Ga1 Ir1 Rh1 Sc1 (I-4m2, No. 119) | AM05 | near-Fermi-level density of states (DOS, window half-width ≈ 0.4 eV): 0.254 states/eV per atom
Ba3MgTa2O9 (P-3m1) | PBEsol | theoretical E_gap: 3.4 eV
Al1 Cu1 Mo2 Ru4 (R-3m, No. 166) | MACE-MPA-0 (machine-learned potential) (remark: without LO-TO splitting) | ω_max(Γ): 321 cm⁻¹
ZnInAlSe3S (P1) | r2SCAN | formation energy: -0.9 eV atom⁻¹
Be1 Ca1 H1 P1 (P3m1, No. 156) | MACE-MPA-0 (machine-learned potential) | Voigt–Reuss–Hill shear modulus: 54.39 GPa | Young's modulus (Voigt–Reuss–Hill average): 128.7 GPa | c11: 183.7 GPa | c12: 49.58 GPa | c13: 24.76 GPa | c33: 89.25 GPa
Al3 As1 B1 P3 (Pmm2, No. 25) | LDA | average volume per atom: 18 Å^3/atom
La1 Mg4 Zn1 (P4/mmm, No. 123) | PBEsol (remark: without LO-TO splitting) | ω_max(Γ): 256 cm⁻¹
As1 K1 O1 Sr2 (P4/mmm, No. 123) | LDA | theoretical E_g^dir: 0.558 eV
Au1 Sn2 (Pnnm, No. 58), +4.5% biaxial strain in (010), no Poisson relaxation | PBEsol (remark: without LO-TO splitting) | ω_max(Γ): 139 cm⁻¹
C3 Nb1 Ti1 W1 (Amm2, No. 38) | PBEsol (remark: doubtful) | EPC constant λ: 1.218 | mean free path of electrons at room temperature: 1.409 nm
Ca1 In2 Se4 (I422, No. 97) | HSE06 | theoretical E_g^dir: 2.553 eV
Al1 As2 In3 Sb2 (Cmm2, No. 35), uniaxial [010] strain of +1%, laterally clamped | HSE06 | theoretical E_gap: 0.4 eV
Br2 Cl4 Cs2 Se1 (I4/mmm, No. 139) | HISS | average volume per atom: 33 Å^3/atom
Ba1 Ra1 Te6 (P-4, No. 81) | PBEsol+SOC | polycrystalline longitudinal sound velocity: 2.898 km/s | S-wave velocity of the polycrystalline material: 1.712 km/s | Θ_D (elastic): 174.8 K
Na2HOBr (P21/m) | PBEsol | compression modulus: 26 GPa
TaRh (P4/nmm) | LDA | near-Fermi-level density of states (DOS, window half-width ≈ 0.2 eV): 0.900 states/eV per atom | average band velocity magnitude at E_F: 3.774 10⁵ m/s